DFT results

V<sub>4</sub>ZrCN<sub>4</sub> (space group R3m), P = 7.5 GPa by r²SCAN -> density of states within about 0.2 eV of the Fermi level 0.632 states/eV per atom
ZrTa4W3C8 (space group R3m), -1.6% biaxial strain in the (0001) plane by GGA-PBEsol -> lattice constant a 3.086 Å, lattice constant c 62.28 Å, density 14.19 g/cm³, mean distance to the nearest neighbour 2.186 Å, shortest distance from W to its first shell of neighbours 2.151 Å, longest distance from W to its first shell of neighbours 2.207 Å
HfZrTiN3 (space group P-3m1), P-3m1 order with 33% unlike pairs by GGA-PBEsol -> volume 10.8 Å³ per atom
MnWSb2 (space group P-3m1), at 1.5 GPa by GGA-PBE -> largest spin moment on one atom 2.915 μB
SiGe<sub>2</sub>C (space group P3m1) by PET-MAD-S 1.6 (machine-learned potential) (remark: doubtful: it includes the strain energy of another functional's geometry) -> energy of formation 0.77 eV per atom
V4AlTe8 (space group F-43m) by SevenNet-0 (machine-learned potential) -> lowest optical phonon at the zone centre (negative if imaginary) 58.82 cm⁻¹
K<sub>2</sub>TaPO<sub>6</sub> (space group Fm-3m) by PET-OMAD-S (machine-learned potential) (remark: without LO-TO splitting) -> top optical phonon 873 cm⁻¹
WHfSe2Te2 (space group P-6m2) by r2SCAN+D3(BJ) -> density of states within about 0.2 eV of the Fermi level 0.261 states/eV per atom
TlCl (thallium chloride) (space group Fm-3m), under uniaxial strain of +1.5% in the [001] direction by GW (G₀W₀@PBE) -> theoretical smallest direct gap 3.983 eV [lab value: unstrained TlCl (CsCl structure, Pm-3m): smallest direct gap 3.41 eV (4.2 K, X6+ to X6-)]
In<sub>2</sub>AlGaS<sub>6</sub> (space group P1) by GGA-PBEsol -> volume 23.8 Å³ per atom
BaPbZr<sub>2</sub>O<sub>6</sub> (space group P4mm) by MS2 -> energy of formation -3.05 eV per atom
SbTaN<sub>2</sub>O (space group Fmmm) by GGA-PBE -> energy of formation -0.76 eV per atom
AuAg<sub>3</sub>In<sub>2</sub> (space group P-6m2) by MACE-MPA-0 (machine-learned potential) -> elastic constant C44 4.71 GPa
HfSnO<sub>4</sub> (space group Cmmm), (001) in-plane biaxial strain of +2.4% by GGA-PBE -> volume 13.2 Å³ per atom
LaYTi<sub>2</sub>O<sub>6</sub> (space group P4/mmm) by r2SCAN+rVV10 -> density of states within about 0.2 eV of the Fermi level 0.396 states/eV per atom
Ta2VMoP4 (space group Pm), -1% uniaxial strain along [010] by PET-OMAD-S (machine-learned potential) -> energy relative to the unstrained cell 0.843 meV/atom, uniaxial stress, positive in tension -1.839 GPa